Calculated properties

With r²SCAN+rVV10, we obtain for silicon triboride (110)/LaOS(110) a work per unit area to separate the interface into two free surfaces of 2.75 J m⁻², a shortest nearest-neighbour distance across the interface of 1.46 Å and an interface dipole (ID) of 2.25 eV.
With r²SCAN with HSE06 band edges, we obtain for largely disordered LuPt/a-Al<sub>2</sub>O<sub>3</sub>, with 4.5 O/nm² at the interface (remark: a learned potential made the glass; doubtful) a barrier height Φ<sub>Bp</sub> of 4.694 eV.
Calculations on manganese telluride (0001)/scandium oxysulfide (0001) with r²SCAN+rVV10 yield a work per unit area to separate the interface into two free surfaces of 0.20 J m⁻², a shortest nearest-neighbour distance across the interface of 3.29 Å and an interface dipole (ID) of -0.19 eV.
Calculations on As in place of Si at the interface of CoSi2(001) on Si(001), sevenfold (0.84×10¹⁴ per cm²) with DFT-r2SCAN (remark: the contact is strongly strained; the reference site may not be converged; an idealized interface; this method failed its lab check) yield an E<sub>seg</sub> (from bulk Si) of -0.54 eV and an energy to transfer the dopant from the CoSi<sub>2</sub> interior to the interface of -0.75 eV.
Calculations on sodium bromide (100)/AlInAs<sub>2</sub>(001) [zincblende (100)] with r²SCAN+rVV10 with HSE06 band edges yield a barrier height for holes going from NaBr to AlInAs<sub>2</sub> of -2.98 eV and a barrier height for electrons going from AlInAs<sub>2</sub> to NaBr of 0.96 eV.
Calculations on ferroelectric orthorhombic hafnium oxide (110)/yttrium orthoferrite (100) with r²SCAN+rVV10 yield a work per unit area to separate the interface into two free surfaces of 2.41 J m⁻², a shortest nearest-neighbour distance across the interface of 1.98 Å and an interface dipole (ID) of 0.00 eV.
With r²SCAN+rVV10, we obtain for zirconium(0001)/iron disulfide (100) (remark: this method failed a lab check: work of separation) a work per unit area to separate the interface into two free surfaces of 3.45 J m⁻².
Calculations on aluminum fluoride (01-12)/indium antimonide (110) with r²SCAN+rVV10 yield a work per unit area to separate the interface into two free surfaces of 0.33 J m⁻², a shortest nearest-neighbour distance across the interface of 2.33 Å and an interface dipole (ID) of 1.03 eV.